Task: estimate the mTASK result for Ga5P3Se3 [Pm, No. 6].
Answer: calculated largest Eg near the Fermi energy 1.808 eV and calculated energy of the lowest unoccupied state relative to the highest occupied state 1.808 eV

Task: estimate the rVV10 result for a neutral Cl vacancy (V_Cl) (2-fold site) in osmium tetrachloride [Cmmm, No. 65] (30-site supercell).
Answer: calculated largest Eg near the Fermi energy 0.247 eV and calculated energy of the lowest unoccupied state relative to the highest occupied state 0.247 eV

Q: What does r2SCANh give for an O substitutional on S (O_S) in Cu3NbS2Te2 [Cmm2, No. 35] (1 of 8 replaced)?
A: The calculated largest Eg near the Fermi energy is 1.738 eV and the calculated energy of the lowest unoccupied state relative to the highest occupied state is 1.738 eV.

Q: What does DD-RSH-CAM+SOC give for a Ga substitutional on B (Ga_B) in Rb3BAs2 [C2/c, No. 15] (Ga doping level: 12.5%) (remark: doubtful: differences from other cells or methods may come from unequal k-meshes, smearings or other settings)?
A: The calculated largest Eg near the Fermi energy is 2.543 eV and the calculated energy of the lowest unoccupied state relative to the highest occupied state is 2.543 eV.

Task: estimate the HSE06 result for a Mg substitutional on Cd (Mg_Cd) in cinnabar-type cadmium telluride (1 of 12 replaced).
Answer: calculated largest Eg near the Fermi energy 1.030 eV and calculated energy of the lowest unoccupied state relative to the highest occupied state 1.030 eV
Experimentally, undoped CdTe (F-43m) has a band gap of 1.56 eV (bulk).

Q: What does r2SCAN give for a neutral Zn vacancy (V_Zn) (site 5 of 5) in ordered ZnSe0.6Te0.4 [R3m, No. 160] (40-site supercell)?
A: The calculated largest Eg near the Fermi energy is 1.414 eV and the calculated energy of the lowest unoccupied state relative to the highest occupied state is 0.000 eV.

Q: What does B1WC give for K2Li3I5 [C2/m]?
A: The calculated largest Eg near the Fermi energy is 4.890 eV and the calculated energy of the lowest unoccupied state relative to the highest occupied state is 4.890 eV.

Task: estimate the HSE06 result for N substituting for O (site 1 of 2) in LiGaMn2O6 [R3] (8.33% N) (remark: doubtful).
Answer: calculated largest Eg near the Fermi energy 2.020 eV, calculated energy of the lowest unoccupied state relative to the highest occupied state 2.020 eV, M_tot per cell 11 Bohr magnetons and maximum local spin moment 3.020 Bohr magnetons

Task: estimate the HSE06 result for a Tl substitutional on Cd (Tl_Cd) in BeCd3Se4 [P-43m, No. 215] (1 of 12 replaced).
Answer: calculated largest Eg near the Fermi energy 0.880 eV, calculated energy of the lowest unoccupied state relative to the highest occupied state 0.144 eV, M_tot per cell 1 Bohr magnetons and maximum local spin moment 0.197 Bohr magnetons

Task: estimate the HSE06 result for a neutral O vacancy (V_O) (5-fold site) in Dion–Jacobson layered perovskite CsSr2Nb3O10 (32-site supercell) (remark: doubtful: the k-mesh, or the interpolation on it, may be too coarse).
Answer: calculated largest Eg near the Fermi energy 2.644 eV, M_tot per cell 0.500 Bohr magnetons and maximum local spin moment 0.173 Bohr magnetons

Task: estimate the r2SCAN result for a neutral Al vacancy (site 5 of 8) in Al8PAs3Sb4 [Pm] (32-atom cell) (remark: doubtful: the moment doesn't fit the electron count, so bands are partly filled on this k-mesh).
Answer: calculated largest Eg near the Fermi energy 0.344 eV and calculated energy of the lowest unoccupied state relative to the highest occupied state 0.000 eV

Task: estimate the HSE06 result for BeCd4SSe4 [R3m, No. 160].
Answer: calculated largest Eg near the Fermi energy 1.769 eV and calculated energy of the lowest unoccupied state relative to the highest occupied state 1.769 eV

Task: estimate the HSE06 result for Cl substituting for Se (5-fold site) in RbSnSe2S [P-1] (1 in 12).
Answer: calculated largest Eg near the Fermi energy 1.917 eV and calculated energy of the lowest unoccupied state relative to the highest occupied state 0.000 eV

Q: What does PBEsol give for Si substituting for P (site 4 of 6) in β-OsP4 [P-1] (1 in 36)?
A: The calculated largest Eg near the Fermi energy is 0.995 eV and the calculated energy of the lowest unoccupied state relative to the highest occupied state is 0.000 eV.
In experiments on undoped OsP4 (h, triclinic, P-1), the band gap is 0.6 eV (powder, 450 to 500 K, thermal gap, twice the resistivity activation energy, resistivity vs temperature).

Q: What does SCAN0 give for BaH5O3Cl [P4/nmm, No. 129]?
A: The calculated largest Eg near the Fermi energy is 7.758 eV and the calculated energy of the lowest unoccupied state relative to the highest occupied state is 7.758 eV.

Q: What does HSE12 give for Pb6S2Se3Te [P-1, No. 2]?
A: The calculated largest Eg near the Fermi energy is 0.903 eV and the calculated energy of the lowest unoccupied state relative to the highest occupied state is 0.903 eV.

Task: estimate the HSE06 result for Ni substituting for Zn (site 1 of 4) in MgZn7O8 [C2/m] (1 in 21).
Answer: calculated largest Eg near the Fermi energy 2.935 eV, calculated energy of the lowest unoccupied state relative to the highest occupied state 2.935 eV, M_tot per cell 2 Bohr magnetons and maximum local spin moment 1.731 Bohr magnetons

Task: estimate the HSE06 result for a Te substitutional on Se (Te_Se) in Ag2HgSiS2Se2 [C2, No. 5] (1 of 8 replaced).
Answer: calculated largest Eg near the Fermi energy 1.117 eV and calculated energy of the lowest unoccupied state relative to the highest occupied state 1.117 eV

Task: estimate the HSE06 result for an As substitutional on Se (As_Se) (site 2 of 2) in ordered Mg0.5Zn0.5Se [Pmc2_1, No. 26] (1 of 16 replaced).
Answer: calculated largest Eg near the Fermi energy 1.439 eV, calculated energy of the lowest unoccupied state relative to the highest occupied state 1.110 eV, M_tot per cell 1 Bohr magnetons and maximum local spin moment 0.375 Bohr magnetons

Task: estimate the vdW-DF-cx result for a neutral Pb self-interstitial (Pb_i) in Cs2PbF6 [P-3m1, No. 164] (27-site supercell).
Answer: calculated largest Eg near the Fermi energy 2.716 eV and calculated energy of the lowest unoccupied state relative to the highest occupied state 1.274 eV

Task: estimate the r2SCAN+rVV10 result for P substituting for S in HgZnS2 [P-4m2] (1 in 16).
Answer: calculated largest Eg near the Fermi energy 0.811 eV and calculated energy of the lowest unoccupied state relative to the highest occupied state 0.000 eV

Q: What does r2SCAN give for a neutral Mg self-interstitial (Mg_i) in Na2MgZrSe4 [P2/m, No. 10] (32-site supercell)?
A: The calculated largest Eg near the Fermi energy is 1.297 eV and the calculated energy of the lowest unoccupied state relative to the highest occupied state is 0.023 eV.

Q: What does DD-RSH-CAM give for a Sn substitutional on Sb (Sn_Sb) (site 3 of 3) in Ga2AlAsSb2 [P2, No. 3] (1 of 8 replaced) (remark: doubtful)?
A: The calculated largest Eg near the Fermi energy is 0.277 eV, the M_tot per cell is 0.500 Bohr magnetons and the maximum local spin moment is 0.077 Bohr magnetons.

Task: estimate the HSE06 result for a neutral Cs vacancy (V_Cs) (16-fold site) in ordered CsLi2As0.5Sb0.5 [Pmm2, No. 25] (32-site supercell).
Answer: calculated largest Eg near the Fermi energy 1.322 eV and calculated energy of the lowest unoccupied state relative to the highest occupied state 0.000 eV

Q: What does DD-PBE0 give for a neutral Br vacancy in Rb2NaRhBr6 [P-3m1] (30-atom cell)?
A: The calculated largest Eg near the Fermi energy is 3.587 eV, the calculated energy of the lowest unoccupied state relative to the highest occupied state is 3.587 eV, the M_tot per cell is 1 Bohr magnetons and the maximum local spin moment is 0.800 Bohr magnetons.

Task: estimate the LDA result for ordered Sc0.625In0.25Ga0.125N [Cm, No. 8].
Answer: calculated largest Eg near the Fermi energy 1.140 eV and calculated energy of the lowest unoccupied state relative to the highest occupied state 1.140 eV

Q: What does HSE06 give for a Te substitutional on Br (Te_Br) (6-fold site) in bromide of Millon's base [P6_3/mmc, No. 194] (1 of 8 replaced)?
A: The calculated largest Eg near the Fermi energy is 0.583 eV and the calculated energy of the lowest unoccupied state relative to the highest occupied state is 0.000 eV.

Task: estimate the AK13 result for Cd7Se3Te4 [R3m].
Answer: calculated largest Eg near the Fermi energy 1.494 eV and calculated energy of the lowest unoccupied state relative to the highest occupied state 1.494 eV

Task: estimate the HSE06 result for a Mn substitutional on Ta (Mn_Ta) (site 2 of 2) in SrTa4O11 [P6_322, No. 182] (1 of 8 replaced).
Answer: calculated largest Eg near the Fermi energy 1.693 eV, calculated energy of the lowest unoccupied state relative to the highest occupied state 1.119 eV, M_tot per cell 2 Bohr magnetons and maximum local spin moment 2.220 Bohr magnetons

Q: What does DD-RSH-CAM give for a Ga substitutional on Be (Ga_Be) in orthorhombic beryllium silicon nitride [Pna2_1, No. 33] (1 of 8 replaced)?
A: The calculated largest Eg near the Fermi energy is 4.252 eV, the calculated energy of the lowest unoccupied state relative to the highest occupied state is 2.260 eV, the M_tot per cell is 1 Bohr magnetons and the maximum local spin moment is 0.077 Bohr magnetons.

Q: What does HSE06 give for Cu substituting for Zn (site 3 of 3) in CdZn6O7 [Imm2] (1 in 12)?
A: The calculated largest Eg near the Fermi energy is 1.886 eV, the calculated energy of the lowest unoccupied state relative to the highest occupied state is 1.886 eV, the M_tot per cell is 1 Bohr magnetons and the maximum local spin moment is 0.760 Bohr magnetons.

Q: What does HSE06 give for ordered Cd0.8Zn0.2S0.2Te0.8 [R3m, No. 160]?
A: The calculated largest Eg near the Fermi energy is 1.171 eV and the calculated energy of the lowest unoccupied state relative to the highest occupied state is 1.171 eV.